Simulation summary

- amorphous In-Ga-Zn-O (In:Ga:Zn = 3:2:1), O atom (neighbours Ga at 1.81 Å (which has 4 O), Ga at 1.88 Å (5 O), In at 2.10 Å (6 O); 3.44 Å from the defect) at an O vacancy (charge 0; the missing O was bonded to 3 In and 1 Ga; nearest metals In at 1.9 Å, In at 2.1 Å, In at 2.4 Å, Ga at 2.4 Å and Ga at 3.7 Å), spectrum broadened by 1 eV, photon energies calibrated using the experimental ZnO peak: r2SCAN with half a core hole (remark: such values missed their lab check; a learned potential made the glass; it may ionize in a larger cell) O K-edge absorption onset at a cross section of 0.25 Mb 532.33 eV, O K-edge XAS intensity-weighted average energy (IWAE, 528–548 eV) 539.56 eV, position of the 1st of 4 absorption peaks at the O K edge 534.0 eV, hν at the 2nd of 4 O K-edge absorption maxima 537.3 eV, hν at O K-edge XAS peak 3 of 4 541.0 eV, O K-edge XAS peak position (4th of 4 peaks) 545.9 eV
- a-Ga-Zn-O (cation ratio Ga:Zn = 5:1), O atom (neighbours Ga at 1.87 Å (which has 4 O), Ga at 1.88 Å (4 O), Zn at 1.93 Å (4 O); 2.53 Å from the defect) at an O vacancy (charge 0; the missing O was bonded to 2 Ga and 1 Zn; nearest metals Ga at 1.6 Å, Ga at 1.6 Å, Zn at 2.3 Å, Ga at 2.9 Å and Ga at 3.2 Å), spectrum broadened by 1 eV, photon energies calibrated using the experimental ZnO peak: r2SCAN with half a core hole (remark: such values missed their lab check; a learned potential made the glass) O K-edge absorption onset at a cross section of 0.25 Mb 532.86 eV, O K-edge XAS intensity-weighted average energy (IWAE, 528–548 eV) 539.17 eV, position of the 1st of 5 absorption peaks at the O K edge 534.5 eV, hν at the 2nd of 5 O K-edge absorption maxima 537.5 eV, hν at O K-edge XAS peak 3 of 5 539.2 eV, O K-edge XAS peak position (4th of 5 peaks) 541.5 eV
- a-In-Ga-O (cation ratio In:Ga = 1:2), O atom (neighbours Ga at 1.79 Å (which has 4 O), In at 2.02 Å (5 O), In at 2.12 Å (6 O)), defect-free, melt-quenched sample 3, broadened by 1 eV, energy scale aligned to the experimental peak of ZnO: r2SCAN with half a core hole (remark: such values missed their lab check; a learned potential made the glass) O K-edge absorption onset at a cross section of 0.25 Mb 532.22 eV, O K-edge XAS intensity-weighted average energy (IWAE, 528–548 eV) 539.08 eV, position of the 1st of 3 absorption peaks at the O K edge 534.1 eV, hν at the 2nd of 3 O K-edge absorption maxima 535.9 eV, hν at O K-edge XAS peak 3 of 3 539.5 eV
- amorphous In-Zn oxide (In:Zn = 1:1), O atom (neighbours Zn at 1.90 Å (which has 4 O), Zn at 1.98 Å (4 O), Zn at 2.00 Å (4 O), In at 2.13 Å (5 O)), defect-free, quenched sample 7, 1 eV broadening, energy scale calibrated to ZnO's measured peak: r2SCAN with half a core hole (remark: such values missed their lab check; a learned potential made the glass) O K-edge absorption onset at a cross section of 0.25 Mb 532.11 eV, O K-edge XAS intensity-weighted average energy (IWAE, 528–548 eV) 538.99 eV, position of the 1st of 2 absorption peaks at the O K edge 538.0 eV, hν at the 2nd of 2 O K-edge absorption maxima 542.1 eV
- a-In-Ga-O (cation ratio In:Ga = 1:1), O atom (of a hydroxyl; neighbours Ga at 1.83 Å (which has 4 O), In at 2.16 Å (6 O), In at 2.26 Å (7 O); H at 1.110 Å; 1.11 Å from the defect) at interstitial H (charge +1; as a hydroxyl; nearest metals Ga at 2.4 Å, Ga at 2.5 Å, In at 2.6 Å, In at 2.6 Å and In at 2.7 Å), spectrum broadened by 1 eV, photon energies calibrated using the experimental ZnO peak: r2SCAN with a full core hole (remark: such values missed their lab check; a learned potential made the glass) O K-edge absorption onset at a cross section of 0.25 Mb 533.46 eV, O K-edge XAS intensity-weighted average energy (IWAE, 528–548 eV) 540.04 eV, position of the 1st of 3 absorption peaks at the O K edge 535.0 eV, hν at the 2nd of 3 O K-edge absorption maxima 538.6 eV, hν at O K-edge XAS peak 3 of 3 541.2 eV
- amorphous In-Ga-Zn-O (In:Ga:Zn = 3:1:2), O atom (neighbours Zn at 1.95 Å (which has 4 O), In at 2.10 Å (5 O), In at 2.17 Å (5 O), Zn at 2.21 Å (5 O)), defect-free, melt-quenched sample 6, broadened by 1 eV, energy scale aligned to the experimental peak of ZnO: r2SCAN with a full core hole (remark: such values missed their lab check; a learned potential made the glass) O K-edge absorption onset at a cross section of 0.25 Mb 531.73 eV, O K-edge XAS intensity-weighted average energy (IWAE, 528–548 eV) 538.37 eV, position of the 1st of 3 absorption peaks at the O K edge 535.1 eV, hν at the 2nd of 3 O K-edge absorption maxima 538.4 eV, hν at O K-edge XAS peak 3 of 3 546.4 eV
- amorphous In-Ga-Zn-O (In:Ga:Zn = 4:1:1), mean spectrum of 8 random O atoms, defect-free, melt-quenched sample 7, broadened by 1 eV, energy scale aligned to the experimental peak of ZnO: LAK with a full core hole on r2SCAN geometries (remark: such values missed their lab check; a learned potential made the glass) O K-edge absorption onset at a cross section of 0.25 Mb 531.55 eV, O K-edge XAS intensity-weighted average energy (IWAE, 528–548 eV) 538.26 eV, position of the 1st of 2 absorption peaks at the O K edge 533.7 eV, hν at the 2nd of 2 O K-edge absorption maxima 536.5 eV
- amorphous In-Ga-Zn oxide (In:Ga:Zn = 2:2:1), mean spectrum of 8 random O atoms, defect-free, quenched sample 6, 1 eV broadening, energy scale calibrated to ZnO's measured peak: LAK with a full core hole on r2SCAN geometries (remark: such values missed their lab check; a learned potential made the glass) O K-edge absorption onset at a cross section of 0.25 Mb 531.85 eV, O K-edge XAS intensity-weighted average energy (IWAE, 528–548 eV) 538.55 eV, O K-edge absorption peak energy (single peak) 534.0 eV